Crystal & Symmetry & Case & Method & Result & experiment \\
\hline
LuBiO3 & R3c & - & HSE06 hybrid DFT & lattice constant a 5.996 Å; lattice constant c 15.16 Å; density 9.119 g/cm³; mean distance to the nearest neighbour 2.170 Å; shortest distance between two atoms 2.168 Å & - \\
Ga8N7P & Cm & - & r2SCAN meta-GGA & lattice constant a 10.66 Å; lattice constant b 6.523 Å; lattice constant c 7.777 Å & - \\
AlLuPt & Pnma & - & r2SCAN meta-GGA & lattice constant a 6.732 Å; lattice constant b 4.352 Å; lattice constant c 7.663 Å & - \\
O4TaV & C2/m & - & HSE06 hybrid DFT & lattice constant a 12.59 Å; lattice constant b 3.830 Å; lattice constant c 6.647 Å & - \\
anticotunnite lithium oxide & - & arsenic incorporated on the oxygen sublattice (As_O), 1 out of 16 & HSE06 hybrid DFT & lattice constant a 5.208 Å; lattice constant b 3.152 Å; lattice constant c 6.047 Å; mean distance from the doped site to its 7 nearest neighbours 2.397 Å; change in volume per atom 9.750 % & - \\
PdTa & P4/nmm & molybdenum incorporated on the tantalum sublattice (Mo_Ta), 1 out of 16 & r2SCAN meta-GGA & lattice constant a 3.289 Å; lattice constant c 6.039 Å; mean distance from the doped site to its 14 nearest neighbours 2.963 Å; change in volume per atom -0.349 % & - \\
Mg3Pd4Ta & P4/mmm & - & r2SCAN meta-GGA & lattice constant a 2.952 Å; lattice constant c 14.43 Å; density 8.974 g/cm³; mean distance to the nearest neighbour 2.748 Å; shortest distance between two atoms 2.730 Å & - \\
D022 tantalum trialuminide & - & - & r2SCAN meta-GGA & lattice constant a 3.836 Å; lattice constant c 8.506 Å & a = 3.84, c = 8.56 Å (DO22) \\
Al2As5B2In & Cm & - & HSE06 hybrid DFT & lattice constant a 20.15 Å; lattice constant b 3.774 Å; lattice constant c 5.373 Å; density 4.763 g/cm³; mean distance to the nearest neighbour 2.235 Å; β of the conventional cell 105.3 ° & - \\
C2Hf3N & C2/m & - & r2SCAN meta-GGA & lattice constant a 5.633 Å; lattice constant b 3.251 Å; lattice constant c 7.963 Å; density 13.06 g/cm³; mean distance to the nearest neighbour 2.277 Å; mean distance from Hf to its 6 nearest neighbours 2.299 Å & - \\
CaS8SrY4 & R3m & - & r2SCAN meta-GGA & lattice constant a 8.123 Å; lattice constant c 20.32 Å & - \\
Sb4Te3 & R-3m & - & r2SCAN meta-GGA & lattice constant a 4.320 Å; lattice constant c 43.34 Å & a = 4.26, c = 41.55 Å (laitakarite type) \\
cubic zirconium vanadate & Pa-3 & indium incorporated on the zirconium sublattice (In_Zr), 1 out of 4 & r2SCAN meta-GGA & lattice constant a 8.935 Å; mean distance from the doped site to its 6 nearest neighbours 2.129 Å; change in volume per atom 0.700 % & - \\
MgZnO2 & P-4m2 & - & HSE06 hybrid DFT & lattice constant a 3.236 Å; lattice constant c 9.081 Å; density 4.248 g/cm³; mean distance to the nearest neighbour 1.972 Å; shortest distance between two atoms 1.965 Å & - \\
CaMgAg6 & Pmm2 & Au substituting for Ag (site 3 of 4), 1 in 24 & DFT (PBEsol) & lattice constant a 4.805 Å; lattice constant b 5.948 Å; lattice constant c 5.109 Å; mean distance from the doped site to its 12 nearest neighbours 2.945 Å; change in volume per atom -0.070 % & - \\
Hf2O6PbSr & Amm2 & selenium incorporated on the oxygen sublattice (Se_O) (site 4 of 4), 1 out of 18 & HSE06 hybrid DFT & lattice constant a 4.098 Å; lattice constant b 8.763 Å; lattice constant c 8.221 Å; mean distance from the doped site to its 2 nearest neighbours 2.569 Å; change in volume per atom 5.348 % & - \\